Simulation summary

HSE06 gives the (10-10) surface plane of ε-indium sulphide (3.8 Å film) an E_vac − E_CBM of 4.1 eV. HSE06 gives the (11-20) surface of PbVAsO6 (P312) (10.0 Å film) an E_vac − E_CBM of 4.8 eV. PBEsol gives the (11-20) surface plane of trigonal RbIrPoO6 (P312, trigonal) (5.5 Å film) an E_vac − E_CBM of 5.6 eV. HSE06 gives the (11-20) surface of CsRb3Au4 (R-3m) (11.5 Å film) an E_vac − E_CBM of 2.4 eV. r2SCAN+D3(BJ) gives a nanosheet of monoclinic ZrSn3Se8 (P2/m, monoclinic) (1 layer) an E_vac − E_CBM of 5.9 eV. PBEsol predicts that the (11-20) surface of SrRuFeO6 (P312) (7.6 Å film) (remark: doubtful) has an E_vac − E_CBM of 5.8 eV. PBEsol gives the (11-20) surface plane of rhombohedral InAlO3 (R3c, rhombohedral) (10.3 Å film) an E_vac − E_CBM of 4.8 eV. In the lab, SiO2 (phase not stated) shows an electron affinity of 0.9 eV. r2SCAN+rVV10 gives the (001) surface of alpha-cristobalite SiO2 (P41212) (5.3 Å film) an E_vac − E_CBM of 4.1 eV.